First-principles data

| formula | symmetry | system | method | remark | result |
|---|---|---|---|---|---|
| HfNiP | Pnma | V substituting for Hf, 1 in 8 | DFT (PBEsol) | - | DOS within ~0.4 eV of E_F 0.538 states/eV per atom |
| UAsS | No. 139 | neutral vacant sulfur site (Va_S), supercell size: 30 atoms | DFT (PBEsol) | doubtful | M_tot per cell 21.98 μ_B |
| MgNi₂In | No. 123 | neutral antisite magnesium on the nickel sublattice (Mg_Ni), vs. pure elements, 32 atoms/cell | HSE06 hybrid DFT | doubtful: it includes the strain energy of another functional's geometry | E_form 0.8 eV |
| TiFePt₂ | - | (100)-cut slab, thickness ≈ 8 Å, indexed as {110} in the underlying tetragonal cell, Ni substituted for the outermost Fe | r2SCAN meta-GGA | doubtful | net magnetization 0.3 μB/atom |
| IrPt₄Pd₃ | No. 12 | neutral antisite palladium on the iridium sublattice (Pd_Ir), supercell size: 32 atoms | r2SCAN meta-GGA | - | average displacement of first-nearest-neighbor atoms away from the defect site 0.017 Å; maximum host-atom displacement Δr_max 0.029 Å |
| Fe₃PtNi₂ | No. 51 | - | HISS | - | net magnetization 1.9 μB/atom |
| SrTaF7 | P21/m | - | HSE12s | - | theoretical energy band gap 8.5 eV |
| YCo₂Ge₂ | No. 129 | (100) surface, film 8.0 angstroms in thickness | HSEsol | - | DOS within ~0.2 eV of E_F 0.360 states/eV per atom |
| LaCO | C2/m | (010) surface, 5.9 Å film | HSE06+D3(BJ) | - | electron affinity χ 1.1 eV |
| MgZrPdAg | No. 216 | - | EAM (force field) | - | frequency of the lowest Γ-point optical mode (negative values denote imaginary frequencies) 125.9 cm⁻¹ |
| americium(III) oxychloride | No. 129 | (101) surface, film 13.6 angstroms in thickness | HSE06 hybrid DFT | - | max. atomic spin moment m_s 5.392 μ_B |
| Nb3Mo2Ru | - | (010) film, about 14 Å thick ({110} on the underlying cubic axes), with Co for the outermost Ru | HSE06 hybrid DFT | - | net magnetization 0.1 μB/atom |